Computed values

## B2Rh5SnZn2 in P4/mbm, no. 127
r²SCAN results
Sn 5p orbital occupancy per atom: 2.7
DOS-weighted average of E − EF over occupied Sn 5p states: -4.54 eV
B 2p orbital occupancy per atom: 2.4
DOS-weighted average of E − EF over occupied B 2p states: -4.94 eV